Task: estimate the HSE06 on r²SCAN+rVV10 geometries result for polar orthorhombic (Pca21) ZrO2 with Ti on 6.25% of the cation sites ((111) film at -2% biaxial strain, one quasi-random Zr30Ti2O64 cell) (remark: not checked against measurements).
Answer: calculated E_gap (counting any defect levels) 4.75 eV

Task: estimate the HSE06 on r²SCAN+rVV10 geometries result for monoclinic (P21/c) HfO2 with Al on 12.5% of the cation sites, Ti on 6.25% of the cation sites and compensating vacancies on 3.12% of the O sites (stress-free, one quasi-random Hf26Al4Ti2O62 cell) (remark: not checked against measurements).
Answer: calculated E_gap (counting any defect levels) 4.60 eV

Q: What does DD-PBE0 on r²SCAN+rVV10 geometries give for Zn-doped anatase TiO₂ with 2 Zn substituting for Ti and 2 oxygen vacancies per 8 formula units (most stable configuration found, fully relaxed cell, P21 symmetry) (remark: not checked against measurements; the anatase cell is probably only metastable; the anatase cell is partly reconstructed)?
A: The calculated E_gap is 4.68 eV.

Task: estimate the r²SCAN+rVV10 result for the (010) 180° domain wall in orthorhombic Pca21 HfO₂ (Pbca-type wall configuration (polar layers in register, tetragonal pattern reversed) at a biaxial strain of -2% across the polar axis) (remark: not checked against measurements).
Answer: calculated E_gap (of a single domain, on the supercell's k-mesh) 4.97 eV, calculated E_gap (with the walls, on the supercell's k-mesh) 4.90 eV, upward shift of the valence band top from its single-domain position -0.02 eV and conduction-band edge shift relative to a single domain -0.08 eV

Q: What does DFT-r2SCAN give for HfO₂ (polar orthorhombic Pca2₁) doped with Ba on 3.12% of the cation sublattice and charge-balanced by vacancies on 1.56% of O sites (on a (001) polar-phase template at +3% epitaxial strain, in its own energetically favored orientation, one Hf₃₁BaO₆₃ quasirandom configuration) (remark: not checked against measurements)?
A: The calculated E_gap (counting any defect levels) is 4.65 eV.

Q: What does DFT (LDA) give for TiO₂ in the rutile structure with Sc on 2 of the Ti sites and 1 O site left vacant in 12 formula units (most stable configuration found, stress-free, Pm symmetry) (remark: not checked against measurements; the rutile cell can't hold a distortion that may lower it)?
A: The calculated E_gap is 1.85 eV.

Q: What does HSE06 on r²SCAN+rVV10 geometries give for wurtzite ZnO with 4.17% Li and 4.17% In on the cation sublattice (zero stress, one Zn₄₄Li₂In₂O₄₈ special quasirandom structure (SQS)) (remark: this method missed its lab check)?
A: The calculated E_gap (counting any defect levels) is 2.40 eV.

Q: What does HSE06 on r²SCAN+rVV10 geometries give for nonpolar o-HfO₂ (Pbcn) with a cation-site Sn fraction of 3.12% and uncompensated vacancies on 3.12% of the O sites (zero stress, one Hf₃₁SnO₆₂ special quasirandom structure (SQS)) (remark: not checked against measurements)?
A: The calculated E_gap (counting any defect levels) is 2.64 eV.

Task: estimate the DFT (LDA) result for t-phase Hf₀.₅Zr₀.₅O₂ (P42/nmc) with 6.25% Ho (cation-site basis) and 1.56% compensating O vacancies (O-site basis) (zero stress, one Hf₁₅Zr₁₅Ho₂O₆₃ special quasirandom structure (SQS)) (remark: not checked against measurements; 4f levels left out).
Answer: calculated E_gap (counting any defect levels) 4.04 eV

Q: What does DFT-HSE06 give for wurtzite AlN with 25% Ca and 25% Ge on the cation sublattice (zero stress, one Al₂₄Ca₁₂Ge₁₂N₄₈ special quasirandom structure (SQS)) (remark: this method missed its lab check)?
A: The calculated E_gap (counting any defect levels) is 2.44 eV.

Q: What does HSE06 on r²SCAN+rVV10 geometries give for ZrO₂:Al,Gd (P21/c monoclinic), Al on 3.12% and Gd on 3.12% of cation sites, compensating vacancies on 1.56% of O sites (zero stress, one Zr₃₀AlGdO₆₃ special quasirandom structure (SQS)) (remark: not checked against measurements; 4f levels left out)?
A: The calculated E_gap (counting any defect levels) is 5.28 eV.

Task: estimate the HSE06 on r²SCAN+rVV10 geometries result for an antiparallel bilayer of InSe in AbbA CbbC stacking (registry given bottom first, anions in caps) (remark: not checked against measurements).
Answer: calculated E_gap 1.85 eV